Simulation summary

formula; symmetry; case; theory; V/N [Å3/atom]
CsSrCO3F; P-6m2; +0.75% (11-20) biaxial strain; r²SCAN+D3(BJ)-ATM; 17.6
ordered Mg0.5Zn0.5Se; P-4m2; at 4 GPa; HSE03; 23.2